DFT results

According to PBEsol with a finer k-mesh on r2SCAN+rVV10 geometries, a shorted capacitor of polar (Pca21) Hf0.5Zr0.5O2 (111) between Pt(111) electrodes (6 cation planes thick, ordered alloy, fcc Pt strained to fit the film, abrupt single-domain model, polarization counted from cubic fluorite, with 1/2 O added and 1/2 H added for each outermost cation at its top interface, polarized toward the top interface) (remark: not checked against measurements; an electrode reconstructed; an electrode reconstructed in the reference capacitor; includes any change in the interface's reconstruction) has an energy change from the stoichiometric interface (relative to O2 and H2 at 0 K, uncorrected) of -2.27 eV per OH added.

According to PBEsol with a finer k-mesh on r2SCAN+rVV10 geometries, a shorted capacitor of polar (Pca21) HfO2 (111) between Ru(0001) electrodes (6 cation planes thick, hcp Ru strained to fit the film, abrupt single-domain model, polarization counted from cubic fluorite, with 1/2 O added and 1/2 H added for each outermost cation at its top interface, polarized toward the top interface) (remark: not checked against measurements; includes any change in the interface's reconstruction) has an energy change from the stoichiometric interface (relative to O2 and H2 at 0 K, uncorrected) of -3.09 eV per OH added.

According to RPBE on r2SCAN+rVV10 geometries, a short-circuited CoSi2(001)/Hf0.5Zr0.5O2(001)/CoSi2(001) capacitor with a ferroelectric Pca2_1 film and Si-terminated electrodes (8 cation planes thick, ordered alloy, fluorite-type CoSi2 strained to fit the film, abrupt single-domain model, polarization counted from cubic fluorite, with 1/2 O added and 1/2 H added for each outermost cation at its top interface, polarized away from the top interface) (remark: not checked against measurements; the electrode is strained by up to 5.1%; an electrode reconstructed; includes any change in the interface's reconstruction) has an energy change from the stoichiometric interface (relative to O2 and H2 at 0 K, uncorrected) of -3.70 eV per OH added.